First-principles data

At the r2SCAN meta-GGA level, tetragonal Ta₃B₂ in P4/mbm, No. 127 shows an incompressibility of 273 GPa.
At the r2SCAN+rVV10 level, triclinic C₁₁H₁₀BN₂F₃ in P1, No. 1 shows an incompressibility of 11 GPa.
According to r2SCAN meta-GGA, tetragonal Ir₂CsAs₂ in I4/mmm, No. 139 has an incompressibility of 60 GPa.
At the r2SCAN+U level, orthorhombic Cs₇Cu₇O₁₆ in Cmcm, No. 63 shows an incompressibility of 19 GPa.
According to r2SCAN meta-GGA, FeCoB2 in Pmn21 has an incompressibility of 263 GPa.
At the r2SCAN meta-GGA level, cubic ZnSr₂SbO₆ in Fm3̄m, No. 225 shows an incompressibility of 126 GPa.
At the r2SCAN+rVV10 level, tetragonal Zr₂RhMnTe₂ in P4̄m2, No. 115 shows an incompressibility of 147 GPa.
According to r2SCAN+U, triclinic V₃TiO₈ in P1, No. 1 has an incompressibility of 169 GPa.
At the r2SCAN+rVV10 level, orthorhombic ordered BeSe₀.₅S₀.₅ in Pmn2₁, No. 31 shows an incompressibility of 90 GPa.
According to r2SCAN meta-GGA, trigonal HgMg₂Se₃ in P3m1, No. 156 has an incompressibility of 50 GPa.
According to r2SCAN meta-GGA, KCoAs in P4/nmm has an incompressibility of 13 GPa.
At the r2SCAN meta-GGA level, Pb4Lu2O7 in P21 shows an incompressibility of 28 GPa.